tantalum at the Σ13 (320) symmetric tilt boundary about the [001] axis in fcc copper (solute concentration per unit boundary area: 1.45 nm⁻²) was studied in DFT-r2SCAN (remark: this method missed its lab check), where its segregation energy at the most favorable segregation site, referenced to the lowest-energy bulk Cu site (negative means segregation is favorable) equals -0.80 eV. Co diffusion along the coincidence interface of Cu(111) with two sheets of graphene (12:13 interface supercell, layers twisted by 16.1°, graphene lattice strained -1.5% and -1.5%) was studied in r2SCAN+rVV10 (remark: the same calculation in r2SCAN missed its lab check; an idealized interface), where its E_segr vs the solute in its ground-state site in bulk Cu (<0 = bound) equals 0.01 eV.